Calculated properties

Au2YMg2 (I4/mmm, no. 139); HSE06 hybrid DFT; calculated band gap: 0.00 eV
ordered BeHg0.5Zn0.5S2 (Cm, no. 8); r²SCAN+D4; calculated band gap: 2.20 eV
ordered WSe0.5Te1.5 (Pmc21, no. 26); HSE06 hybrid DFT; calculated band gap: 1.29 eV
NiY5Se4 (I4/m, no. 87); HSE06 hybrid DFT; calculated band gap: 0.00 eV
Zn4CoHf5 (110) (P4/mmm, no. 123), slab thickness = 4.6 Å; r2SCAN meta-GGA; calculated band gap: 0.00 eV
NiIn2 (Fddd), (010) surface, 4.7 Å film; DFT-LDA; calculated band gap: 0.00 eV
Ni2ZrTe3 (P21/m, no. 11); BEEF-vdW; calculated band gap: 0.00 eV
Mo4VGe3 (101) (I4/mcm, no. 140), slab thickness = 4.3 Å; GGA-PBEsol; calculated band gap: 0.00 eV
Ga2Au3Ba (P6/mmm, no. 191); GGA-PBEsol (remark: doubtful: it relaxed to a cell whose proportions differ from the given one's by over 8%); calculated band gap: 0.00 eV
ordered Sc2Te0.5Se2.5 (C2, no. 5); B1WC; calculated band gap: 1.77 eV
W5Ag2 (C2/m), (100) surface, 9.2 Å film; HSE06 hybrid DFT; calculated band gap: 0.00 eV
Al3RhS6 (11-20) (R-3, no. 148), slab thickness = 12.0 Å; HISS; calculated band gap: 2.08 eV
CuTi6Se2 (P-62m, no. 189); PBEsol+DMFT; calculated band gap: 0.00 eV
W2Mo3S9Se (Cm), sheet, 1 layer; rVV10; calculated band gap: 1.63 eV
FeSc5 (100) (C2/m, no. 12), slab thickness = 10.2 Å; GGA-PBEsol; calculated band gap: 0.00 eV
V5Mo4Rh (P4/mmm), (101) surface, 5.9 Å film; HSE06 hybrid DFT; calculated band gap: 0.00 eV